{"formula": "Mo1 Re1 Te4", "sg": "#187", "case": "2 GPa", "xc": "rev-vdW-DF2", "ΔV/V0 [%]": -4.806}
{"formula": "I1 P1 W1", "sg": "#187", "case": "4 GPa", "xc": "PBE+D3(BJ)", "ΔV/V0 [%]": -4.208}
{"formula": "Cs1 F4 Li1 Zn1", "sg": "#123", "case": "4 GPa", "xc": "r2SCAN", "ΔV/V0 [%]": -8.278}
{"formula": "C3 Ge4 Si3", "sg": "#160", "case": "1.5 GPa", "xc": "PBEsol", "ΔV/V0 [%]": -1.586}
{"formula": "KTlTeCl6", "sg": "P42/mmc", "case": "at 3 GPa", "xc": "LDA", "ΔV/V0 [%]": -8.398}
{"formula": "Bi1 O6 Pb2 Sc1", "sg": "#123", "case": "6 GPa", "xc": "PBE", "ΔV/V0 [%]": -4.387}
{"formula": "Al2NP", "sg": "P3m1", "case": "at 5 GPa", "xc": "PBE", "ΔV/V0 [%]": -4.076}
{"formula": "K1 Mg1 N2 Y1", "sg": "#115", "case": "2 GPa", "xc": "PBEsol", "ΔV/V0 [%]": -4.781}
{"formula": "Mo1 Re1 S2 Se2", "sg": "#156", "case": "3 GPa", "xc": "PBE+D3(BJ)", "ΔV/V0 [%]": -4.483}
{"formula": "K2 O6 W1 Zr1", "sg": "#123", "case": "12 GPa", "xc": "r2SCAN", "ΔV/V0 [%]": -6.001}
{"formula": "Cd1 O6 Sc2 Sn1", "sg": "#187", "case": "6 GPa", "xc": "r2SCAN", "ΔV/V0 [%]": -4.091}
{"formula": "gamma-TiAl", "sg": "P4/mmm", "case": "at 6 GPa", "xc": "PBEsol", "ΔV/V0 [%]": -4.450}
{"formula": "ScZnTlC2", "sg": "P-4m2", "case": "at 20 GPa", "xc": "PBE", "ΔV/V0 [%]": -18.65}
{"formula": "O5 Ti1 W1", "sg": "#107", "case": "8 GPa", "xc": "r2SCAN", "ΔV/V0 [%]": -5.587}
{"formula": "La1 Lu1 Mg1 O4", "sg": "#107", "case": "12 GPa", "xc": "r2SCAN", "ΔV/V0 [%]": -6.458}
{"formula": "Al3 Au1 La1", "sg": "#107", "case": "1.5 GPa", "xc": "PBEsol", "ΔV/V0 [%]": -1.548}